First-principles data

DFT (r2SCAN) predicts that an In atom (neighbours O at 2.04, 2.07, 2.10, 2.24, 2.30 and 2.62 Å; nearest metal Ga at 2.95 Å; 3.1 Å from the defect) at interstitial H (charge +1; as a hydroxyl; nearest metals Ga at 2.5 Å, In at 2.7 Å, Ga at 2.9 Å, In at 3.1 Å and Zn at 3.1 Å) in amorphous InGaZnO4 (cooled at 3 K/ps) (remark: not checked against measurements; a learned potential made the glass; without the cell's charged background, about 0.2 eV higher per unit of positive charge; with the core hole its sign may differ) has an initial-state In 1s binding-energy shift (relative to its element's mean in the defect-free film) of 0.12 eV and an initial-state In 1s binding-energy shift (relative to the same atom without the defect) of 0.52 eV.

DFT (r2SCAN) predicts that an In atom (bonded to 6 O; 3.80 Å from the defect) at an O vacancy with one H 2.3 Å away (charge -1; as H on metal; the missing O was bonded to 3 In; the metals nearest to the vacant site are In at 1.3 Å, In at 2.0 Å, In at 2.5 Å, In at 3.7 Å and In at 3.8 Å) in amorphous In-Ga oxide (In:Ga = 3:1) (remark: not checked against measurements; a learned potential made the glass; the structure isn't a minimum in HSE06; it may ionize in a larger cell; metals trap two of the electrons, and in HSE06 such forms are almost never as stable as charge +1; without the cell's charged background, about 0.2 eV higher per unit of positive charge; with the core hole its sign may differ) has an initial-state In 1s binding-energy shift (relative to its element's mean in the defect-free film) of -0.08 eV and an initial-state In 1s binding-energy shift (relative to the same atom without the defect) of -0.09 eV.

DFT (r2SCAN) predicts that an In atom (bonded to 6 O; 3.13 Å from the defect) at interstitial H (charge -1; as H on metal; nearest metals In at 1.8 Å, In at 2.3 Å, In at 2.5 Å, In at 3.1 Å and In at 3.1 Å) in amorphous oxide of In and Zn in the atomic ratio 5:1 (remark: not checked against measurements; a learned potential made the glass; usually not the lowest form at this charge; includes a lasting rearrangement of the glass; without the cell's charged background, about 0.2 eV higher per unit of positive charge; with the core hole its sign may differ) has an initial-state In 1s binding-energy shift (relative to its element's mean in the defect-free film) of -0.49 eV and an initial-state In 1s binding-energy shift (relative to the same atom without the defect) of -0.03 eV.

DFT (r2SCAN) gives an In atom (bonded to 6 O; 2.82 Å from the defect) at interstitial H (charge -1; as a hydroxyl; nearest metals Zn at 2.4 Å, Ga at 2.4 Å, In at 2.6 Å, In at 2.8 Å and Zn at 3.0 Å) in amorphous In-Ga-Zn oxide (In:Ga:Zn = 2:1:3) (remark: not checked against measurements; a learned potential made the glass; metals trap two of the electrons, and in HSE06 such forms are almost never as stable as charge +1; without the cell's charged background, about 0.2 eV higher per unit of positive charge; with the core hole its sign may differ) an initial-state In 1s binding-energy shift (relative to its element's mean in the defect-free film) of -0.15 eV and an initial-state In 1s binding-energy shift (relative to the same atom without the defect) of 0.08 eV.

DFT (r2SCAN) gives an In atom (neighbours O at 2.10, 2.14, 2.14 and 2.21 Å; H at 1.80 Å; nearest metal In at 3.32 Å; 1.8 Å from the defect) at an O vacancy with one H 3.1 Å away (charge -1; as H on metal; the missing O was bonded to 4 In; the metals nearest to the vacant site are In at 1.7 Å, In at 1.9 Å, In at 2.2 Å, In at 3.1 Å and In at 3.7 Å) in non-crystalline In–Ga–Zn oxide with [In]:[Ga]:[Zn] = 10:1:1 (remark: not checked against measurements; a learned potential made the glass; it may ionize in a larger cell; metals trap two of the electrons, and in HSE06 such forms are almost never as stable as charge +1; without the cell's charged background, about 0.2 eV higher per unit of positive charge; with the core hole its sign may differ) an initial-state In 1s binding-energy shift (relative to its element's mean in the defect-free film) of 0.33 eV and an initial-state In 1s binding-energy shift (relative to the same atom without the defect) of -0.03 eV.

DFT (r2SCAN) predicts that an In atom (bonded to 4 O; to 5 O without the defect; 3.43 Å from the defect) at interstitial H (charge +1; as a hydroxyl; nearest metals Ga at 2.4 Å, In at 2.5 Å, Ga at 2.5 Å, Ga at 2.8 Å and Ga at 3.0 Å) in non-crystalline In–Ga–Zn oxide with [In]:[Ga]:[Zn] = 2:3:1 (remark: not checked against measurements; a learned potential made the glass; includes a lasting rearrangement of the glass; without the cell's charged background, about 0.2 eV higher per unit of positive charge; with the core hole its sign may differ) has an initial-state In 1s binding-energy shift (relative to its element's mean in the defect-free film) of 0.51 eV and an initial-state In 1s binding-energy shift (relative to the same atom without the defect) of 0.28 eV.

DFT (r2SCAN) predicts that an In atom (neighbours O at 2.06, 2.18, 2.20, 2.20 and 2.31 Å; nearest metal Ga at 2.99 Å; 3.96 Å from the defect) at an O vacancy (charge +2; the missing O was bonded to 3 In and 1 Ga; nearest metals In at 2.3 Å, In at 2.3 Å, Ga at 2.5 Å, In at 2.9 Å and Ga at 3.6 Å) in amorphous oxide of In and Ga in the atomic ratio 1:2 (remark: not checked against measurements; a learned potential made the glass; includes a lasting rearrangement of the glass; without the cell's charged background, about 0.2 eV higher per unit of positive charge; with the core hole its sign may differ) has an initial-state In 1s binding-energy shift (relative to its element's mean in the defect-free film) of 0.50 eV and an initial-state In 1s binding-energy shift (relative to the same atom without the defect) of 0.42 eV.

DFT (r2SCAN) predicts that an In atom (bonded to 5 O; 3.35 Å from the defect) at an O vacancy with one H 3.7 Å away (charge -1; as H on metal; the missing O was bonded to 1 In and 2 Ga; the metals nearest to the vacant site are In at 1.5 Å, In at 2.0 Å, In at 2.4 Å, In at 3.3 Å and Ga at 3.3 Å) in amorphous In-Ga oxide (In:Ga = 1:1) (remark: not checked against measurements; a learned potential made the glass; it may ionize in a larger cell; metals trap two of the electrons, and in HSE06 such forms are almost never as stable as charge +1; without the cell's charged background, about 0.2 eV higher per unit of positive charge; with the core hole its sign may differ) has an initial-state In 1s binding-energy shift (relative to its element's mean in the defect-free film) of 0.27 eV and an initial-state In 1s binding-energy shift (relative to the same atom without the defect) of 0.11 eV.